First-principles data

Formula; Space group; Case; Functional; RPA H2 removal energy averaged over the entire H2 content [eV per molecule]
Mg2RhH5; P4/nmm; reaction: emptying_H2; the RPA on a reaction (on r2SCAN's orbitals); 0.54